Simulation summary

Within B2GP-PLYP-D3(BJ)//ωB97X-D3(BJ), dissociative electron attachment to gas-phase SiH₂(CF₃) forming CF₃⁻ and SiH₂ (remark: not checked against measurements) is found to have a thermochemical threshold at 0 K of 0.97 eV.
the gas-phase dissociative electron attachment e⁻ + Ga(allyl)3 → Ga(allyl)2 + allyl⁻ was studied in ωB97M-V//ωB97X-D3(BJ) (remark: not checked against measurements), where its thermochemical threshold at 0 K equals 1.96 eV.
the gas-phase dissociative ionization e⁻ + ZnMe(O2CH) → Zn(O2CH)⁺ + CH3 + 2 e⁻ was studied in B2GP-PLYP-D3(BJ)//ωB97X-D3(BJ) (remark: not checked against measurements), where its thermochemical threshold at 0 K equals 11.34 eV.
the gas-phase dissociative electron attachment e⁻ + PbMe4 → PbMe3 + CH3⁻ was studied in B2GP-PLYP-D3(BJ)//ωB97X-D3(BJ) (remark: not checked against measurements), where its thermochemical threshold at 0 K equals 2.43 eV.
the gas-phase dissociative electron attachment e⁻ + PH2(SiMe3) → PH(SiMe3)⁻ + H was studied in r²SCAN-D4//ωB97X-D3(BJ) (remark: not checked against measurements), where its thermochemical threshold at 0 K equals 1.78 eV.
the gas-phase electron-impact dissociative ionization Ta(NH₂)₄ + e⁻ → NH₂⁺ + Ta(NH₂)₃ + 2e⁻ was studied in B2GP-PLYP-D3(BJ)//ωB97X-D3(BJ) (remark: not checked against measurements), where its thermochemical threshold at 0 K equals 15.02 eV.
the gas-phase dissociative electron attachment e⁻ + AlH2(OiPr) → AlH(OiPr) + H⁻ was studied in r²SCAN-D4//ωB97X-D3(BJ) (remark: not checked against measurements), where its thermochemical threshold at 0 K equals 2.72 eV.
Within ωB97M-V//ωB97X-D3(BJ), the Mn(CO) + Br⁺ + 2e⁻ channel in the electron ionization of gas-phase MnBr(CO) (remark: not checked against measurements; a ligand is only loosely held, with no true bond) is found to have a thermochemical threshold at 0 K of 14.98 eV.
Within ωB97M-V//ωB97X-D3(BJ), the gas-phase dissociative ionization e⁻ + tBu-amd → CH3CNC(CH3)3⁺ + NtBu + 2 e⁻ (parent molecule: the neutral radical of the N,N'-di-tert-butylacetamidinato ligand) (remark: not checked against measurements) is found to have a thermochemical threshold at 0 K of 8.41 eV.
the gas-phase electron–SnClI collision process yielding the SnCl⁺ fragment ion, a neutral I atom and 2 free electrons was studied in PBE0-D3(BJ)//ωB97X-D3(BJ) (remark: not checked against measurements), where its thermochemical threshold at 0 K equals 9.95 eV.
Within B2GP-PLYP-D3(BJ)//ωB97X-D3(BJ), ion-pair production in the gas phase (e + AlFI → AlI⁺ + F⁻ + e) (remark: not checked against measurements) is found to have a thermochemical threshold at 0 K of 9.97 eV.
the gas-phase dissociative ionization e⁻ + CoF2(NH2) → CoF(NH2) + F⁺ + 2 e⁻ was studied in B2GP-PLYP-D3(BJ)//ωB97X-D3(BJ) (remark: not checked against measurements), where its thermochemical threshold at 0 K equals 20.60 eV.
the gas-phase dissociative electron attachment e⁻ + BiOCl → BiCl⁻ + O was studied in CCSD(T)//ωB97X-D3(BJ) (remark: not checked against measurements), where its thermochemical threshold at 0 K equals 1.86 eV.
Within ωB97M-V//ωB97X-D3(BJ), the gas-phase dissociative ionization e⁻ + HfF4(NMe3) → HfF4 + NMe3⁺ + 2 e⁻ (remark: not checked against measurements) is found to have a thermochemical threshold at 0 K of 8.97 eV.
the SiI₃ + I⁺ + 2e⁻ channel in the electron ionization of gas-phase SiI₄ was studied in r²SCAN-D4//ωB97X-D3(BJ) (remark: not checked against measurements), where its thermochemical threshold at 0 K equals 13.03 eV.
Within ωB97M-V//ωB97X-D3(BJ), the reaction MnI(CO)₅(g) + e⁻ → Mn(CO)₅(g) + I⁻(g) (remark: not checked against measurements) is found to have a thermochemical threshold at 0 K of -0.55 eV.
the HfF₃(OH₂) + F⁺ + 2e⁻ channel in the electron ionization of gas-phase HfF₄(OH₂) was studied in PBE0-D3(BJ)//ωB97X-D3(BJ) (remark: not checked against measurements), where its thermochemical threshold at 0 K equals 24.25 eV.
ion-pair production in the gas phase (e + MnOF₂ → MnOF⁺ + F⁻ + e) was studied in CCSD(T)//ωB97X-D3(BJ) (remark: not checked against measurements; some of this molecule's thresholds have a large triples correction; spin-contaminated), where its thermochemical threshold at 0 K equals 11.26 eV.
ion-pair production in the gas phase (e + RuOBr → RuBr⁺ + O⁻ + e) was studied in B2GP-PLYP-D3(BJ)//ωB97X-D3(BJ) (remark: not checked against measurements; a ground state's spin is unsure), where its thermochemical threshold at 0 K equals 11.53 eV.
the SiF(SH) + F⁺ + 2e⁻ channel in the electron ionization of gas-phase SiF₂(SH) was studied in CCSD(T)//ωB97X-D3(BJ) (remark: not checked against measurements), where its thermochemical threshold at 0 K equals 21.94 eV.
the gas-phase ion-pair formation e⁻ + Ga(tBu) → Ga⁺ + tBu⁻ + e⁻ was studied in PBE0-D3(BJ)//ωB97X-D3(BJ) (remark: not checked against measurements), where its thermochemical threshold at 0 K equals 8.31 eV.
Within ωB97M-V//ωB97X-D3(BJ), the gas-phase dissociative ionization e⁻ + Ni(CO)3(thf) → Ni(CO)2(thf) + CO⁺ + 2 e⁻ (thf: tetrahydrofuran) (remark: not checked against measurements) is found to have a thermochemical threshold at 0 K of 15.14 eV.
Within CCSD(T)//ωB97X-D3(BJ), the gas-phase DEA reaction CHI₃ + e⁻ → CHI₂⁻ + I (remark: not checked against measurements) is found to have a thermochemical threshold at 0 K of -0.07 eV.
Within CCSD(T)//ωB97X-D3(BJ), the gas-phase dissociative ionization e⁻ + SbMe2(NCO) → SbMe(NCO)⁺ + CH3 + 2 e⁻ (remark: not checked against measurements) is found to have a thermochemical threshold at 0 K of 10.28 eV.
Within CCSD(T)//ωB97X-D3(BJ), the gas-phase dissociative electron attachment e⁻ + PbMe2 → PbMe⁻ + CH3 (remark: not checked against measurements) is found to have a thermochemical threshold at 0 K of 1.21 eV.
the AgF + F⁺ + 2e⁻ channel in the electron ionization of gas-phase AgF₂ was studied in r²SCAN-D4//ωB97X-D3(BJ) (remark: not checked against measurements), where its thermochemical threshold at 0 K equals 19.98 eV.
Within PBE0-D3(BJ)//ωB97X-D3(BJ), the gas-phase ion-pair formation e⁻ + Sn(OMe)3 → Sn(OMe)2⁻ + OCH3⁺ (rearranged) + e⁻ (remark: not checked against measurements) is found to have a thermochemical threshold at 0 K of 7.77 eV.
the gas-phase dissociative ionization e⁻ + SnMe3(NMe2) → SnMe3 + NMe2⁺ + 2 e⁻ was studied in PBE0-D3(BJ)//ωB97X-D3(BJ) (remark: not checked against measurements; a ground state's spin is unsure; the ion is taken intact, though it has a lower isomer), where its thermochemical threshold at 0 K equals 11.25 eV.
the gas-phase dissociative electron attachment e⁻ + MoO2EtCl → Mo(O)EtCl + O⁻ was studied in B2GP-PLYP-D3(BJ)//ωB97X-D3(BJ) (remark: not checked against measurements; a ground state's spin is unsure), where its thermochemical threshold at 0 K equals 5.34 eV.
Within CCSD(T)//ωB97X-D3(BJ), the gas-phase dissociative ionization e⁻ + RhMeCl → RhCl⁺ + CH3 + 2 e⁻ (remark: not checked against measurements) is found to have a thermochemical threshold at 0 K of 11.16 eV.
Within ωB97M-V//ωB97X-D3(BJ), the gas-phase dissociative electron attachment e⁻ + AsH2(SiMe3) → AsH(SiMe3) + H⁻ (remark: not checked against measurements) is found to have a thermochemical threshold at 0 K of 2.34 eV.
Within B2GP-PLYP-D3(BJ)//ωB97X-D3(BJ), the gas-phase dissociative electron attachment e⁻ + ZnMe(OMe) → ZnMe + OCH3⁻ (remark: not checked against measurements) is found to have a thermochemical threshold at 0 K of 2.24 eV.